Simulation summary

Calculations on the reaction [C3H8N]* + Hf(NMe2)4 → NMe2* + [C3H8N]Hf(NMe2)3* (Hf(NMe2)4 = tetrakis(dimethylamido)hafnium) at a full inhibitor layer of trimethylamine (bound by NMe3 → C3H8N* + ½ H2; 3.4 per nm²) on pristine W(110) (10 Pa gas pressure, 1.48 nm² cell) with transition-state theory on rev-vdW-DF2//r2SCAN+rVV10 (remark: not checked against measurements; a structure isn't fully relaxed; from a constrained structure, not a true saddle; the final products' energy is unknown; with estimated vibrations) yield a common logarithm of the net per-site reaction rate in s⁻¹ at 150 °C, competition from other reactions ignored of -30.8, a common logarithm of the net per-site reaction rate in s⁻¹ at 250 °C, competition from other reactions ignored of -26.3 and a common logarithm of the net per-site reaction rate in s⁻¹ at 350 °C, competition from other reactions ignored of -23.1.

With transition-state theory on HSE06-D3(BJ)//r2SCAN+rVV10, we obtain for the reaction O-H* + BuCCH → O-(BuCCH·H)* (BuCCH = 1-hexyne) on amorphous HfO2 with 6.7 OH per nm² (1.19 nm² cell, gas at 10 Pa) (remark: r2SCAN+rVV10 missed its lab check on sticking probabilities; a lower path may exist; one patch of a glass that a learned potential made) a common logarithm of the net per-site reaction rate in s⁻¹ at 150 °C, competition from other reactions ignored of -11.2, a common logarithm of the net per-site reaction rate in s⁻¹ at 250 °C, competition from other reactions ignored of -9.4, a common logarithm of the net per-site reaction rate in s⁻¹ at 350 °C, competition from other reactions ignored of -8.2 and a common logarithm of the net per-site reaction rate in s⁻¹ at 450 °C, competition from other reactions ignored of -7.3.

Calculations on the reaction [C5H7O2]* + MoO2Br2 → Br* + [C5H7O2]MoO2Br at a full inhibitor layer of acetylacetone (enol) (bound by Hacac + NH2* → C5H7O2* + NH3; 3.4 per nm²), less one molecule per cell, on a-Si3N4 with an areal density of 4.3 per nm² for NH2 and 4.3 per nm² for NH (10 Pa gas pressure, 1.16 nm² cell) with transition-state theory on rev-vdW-DF2//r2SCAN+rVV10 (remark: not checked against measurements; its edge-sharing tetrahedra may be unusually reactive; one patch of a glass that a learned potential made; the slab has a lower form; with estimated vibrations) yield a common logarithm of the net per-site reaction rate in s⁻¹ at 250 °C, competition from other reactions ignored of -18.4, a common logarithm of the net per-site reaction rate in s⁻¹ at 400 °C, competition from other reactions ignored of -14.4 and a common logarithm of the net per-site reaction rate in s⁻¹ at 550 °C, competition from other reactions ignored of -11.7.

With transition-state theory on optB88-vdW//r2SCAN+rVV10, we obtain for the reaction [C2H6N]* + MoO2Cl2 → Cl* + [C2H6N]MoO2Cl at a full inhibitor layer of (dimethylamino)trimethylsilane (bound by SiMe3(NMe2) → SiC3H9* + C2H6N*; 0.7 per nm²) on dried a-SiO2 substrate with strained Si exposed at the surface and free OH at 1.4 groups/nm² (10 Pa gas pressure, 1.45 nm² cell) (remark: not checked against measurements; one patch of a glass that a learned potential made; the slab has a lower form; with estimated vibrations) a common logarithm of the net per-site reaction rate in s⁻¹ at 250 °C, competition from other reactions ignored of -12.1, a common logarithm of the net per-site reaction rate in s⁻¹ at 400 °C, competition from other reactions ignored of -9.5 and a common logarithm of the net per-site reaction rate in s⁻¹ at 550 °C, competition from other reactions ignored of -7.7.

Calculations on the reaction [C5H14NSi]* + Ta(NtBu)(NMe2)3 → NMe2* + [C5H14NSi]Ta(NtBu)(NMe2)2* (Ta(NtBu)(NMe2)3 = (tert-butylimido)tris(dimethylamido)tantalum) at a full inhibitor layer of (dimethylamino)trimethylsilane (bound by SiMe3(NMe2) → SiC5H14N* + ½ H2; 1.9 per nm²) on pristine Ru(0001) (10 Pa gas pressure, 1.57 nm² cell) with transition-state theory on r2SCAN+rVV10 (remark: not checked against measurements; from a constrained structure, not a true saddle; the final products' energy is unknown; with estimated vibrations) yield a common logarithm of the net per-site reaction rate in s⁻¹ at 150 °C, competition from other reactions ignored of -34.5, a common logarithm of the net per-site reaction rate in s⁻¹ at 250 °C, competition from other reactions ignored of -29.2 and a common logarithm of the net per-site reaction rate in s⁻¹ at 350 °C, competition from other reactions ignored of -25.6.

With transition-state theory on r2SCAN+rVV10, we obtain for the reaction MoCl5 → MoCl4* + Cl* at a full inhibitor layer of pivalic acid (bound by tBuCOOH → C5H9O2* + ½ H2; 3.9 per nm²), less one molecule per cell, on TiN(100) (clean surface) (10 Pa gas pressure, 1.78 nm² cell) (remark: not checked against measurements; a product has no bond to the surface, and might desorb; each molecule is taken to wait as the bound ion; the adsorbed precursor is ionized, so this holds only at about one per cell; the product can fall back, so it assumes a further step that takes 1 s; with estimated vibrations) a common logarithm of the net per-site reaction rate in s⁻¹ at 250 °C, competition from other reactions ignored of 2.9, a common logarithm of the net per-site reaction rate in s⁻¹ at 400 °C, competition from other reactions ignored of 1.1 and a common logarithm of the net per-site reaction rate in s⁻¹ at 550 °C, competition from other reactions ignored of -1.7.

Calculations on the reaction O-[C3H9Si]* + MoOF4 → O-MoOF3* + [C3H9Si]F at a full inhibitor layer of (dimethylamino)trimethylsilane (bound by SiMe3(NMe2) + H* → SiC3H9* + C2H7N; 2.7 per nm²), less one molecule per cell, on amorphous Al2O3 with 7.2×10¹⁴ OH/cm² (10 Pa gas pressure, 1.11 nm² cell) with transition-state theory on rev-vdW-DF2//r2SCAN+rVV10 (remark: not checked against measurements; an unconfirmed saddle; one patch of a glass that a learned potential made; the slab has a lower form; with estimated vibrations) yield a common logarithm of the net per-site reaction rate in s⁻¹ at 250 °C, competition from other reactions ignored of 0.6, a common logarithm of the net per-site reaction rate in s⁻¹ at 400 °C, competition from other reactions ignored of 0.2 and a common logarithm of the net per-site reaction rate in s⁻¹ at 550 °C, competition from other reactions ignored of 0.0.

Calculations on the reaction O-H* + Ru(EtCp)(dmpd) → O-Ru(dmpd)* + EtCpH (Ru(EtCp)(dmpd) = (2,4-dimethylpentadienyl)(ethylcyclopentadienyl)ruthenium) on amorphous Ta2O5 with 4.7×10¹⁴ OH/cm² (10 Pa gas pressure, 1.27 nm² cell) with transition-state theory on r2SCAN+rVV10 (remark: this method missed its lab check on sticking probabilities; one patch of a glass that a learned potential made; the product can fall back, so it assumes a further step that takes 1 s; the saddle may be that of another motion; the slab has a lower form; with estimated vibrations) yield a common logarithm of the net per-site reaction rate in s⁻¹ at 150 °C, competition from other reactions ignored of -6.3, a common logarithm of the net per-site reaction rate in s⁻¹ at 250 °C, competition from other reactions ignored of -6.6, a common logarithm of the net per-site reaction rate in s⁻¹ at 350 °C, competition from other reactions ignored of -7.7 and a common logarithm of the net per-site reaction rate in s⁻¹ at 450 °C, competition from other reactions ignored of -8.2.

With transition-state theory on optB88-vdW//r2SCAN+rVV10, we obtain for the reaction RuO4 → RuO3* + O* at a full inhibitor layer of pyrrole (bound by pyrrole → C4H4N* + ½ H2; 4.0 per nm²), less one molecule per cell, on pristine Cu(111) (10 Pa gas pressure, 1.48 nm² cell) (remark: not checked against measurements; a structure isn't fully relaxed; the product can fall back, so it assumes a further step that takes 1 s; with estimated vibrations) a common logarithm of the net per-site reaction rate in s⁻¹ at 150 °C, competition from other reactions ignored of -7.9, a common logarithm of the net per-site reaction rate in s⁻¹ at 250 °C, competition from other reactions ignored of -6.3 and a common logarithm of the net per-site reaction rate in s⁻¹ at 350 °C, competition from other reactions ignored of -5.1.

Calculations on the reaction MoO2Cl2 → MoO2Cl* + Cl* at a full inhibitor layer of pyrrole (bound by pyrrole → C4H4N* + ½ H2; 4.6 per nm²), less one molecule per cell, on pristine Mo(110) (10 Pa gas pressure, 1.54 nm² cell) with transition-state theory on optB88-vdW//r2SCAN+rVV10 (remark: not checked against measurements; from a constrained structure, not a true saddle; the inhibitors move aside, over an unknown barrier; the product can fall back, so it assumes a further step that takes 1 s; with estimated vibrations) yield a common logarithm of the net per-site reaction rate in s⁻¹ at 250 °C, competition from other reactions ignored of -18.1, a common logarithm of the net per-site reaction rate in s⁻¹ at 400 °C, competition from other reactions ignored of -14.1 and a common logarithm of the net per-site reaction rate in s⁻¹ at 550 °C, competition from other reactions ignored of -11.5.